Simulation summary

Mn₂Pd₈Al (space group C2/m) by r2SCAN => maximum spin moment within an atomic sphere 4.13 μ_B
Cs₃Hg₂PdF₉ (space group P3̄m1) by r2SCAN => maximum spin moment within an atomic sphere 1.35 μ_B
Na₃Ni₅O₁₀ (space group P1̄) by r2SCAN+U => maximum spin moment within an atomic sphere 0.96 μ_B
Fr₂InAmI₆ (space group Fm3̄m) by r2SCAN+rVV10 => maximum spin moment within an atomic sphere 6.38 μ_B
Nb₂NiPt₉ (space group P4/mmm) by r2SCAN => maximum spin moment within an atomic sphere 1.08 μ_B
MnRuRhGa (space group F4̄3m) by r2SCAN => maximum spin moment within an atomic sphere 3.54 μ_B
Nb₃Mn (space group Immm) by r2SCAN => maximum spin moment within an atomic sphere 3.01 μ_B
Ni₂MnCl₆ (space group C2/m) by r2SCAN+U+rVV10 => maximum spin moment within an atomic sphere 4.47 μ_B